* nickel, (111) surface, 16.2 Å thick: PBE surface energy 1.91 J/m² [experimental value: Ni (Fm-3m): mean surface energy 1.82 J/m²]
* MgCuAl2 (space group Cmcm), (001) surface, 10.7 Å film: PW91 (remark: doubtful: it includes the strain energy of another functional's geometry) surface energy 1.37 J/m²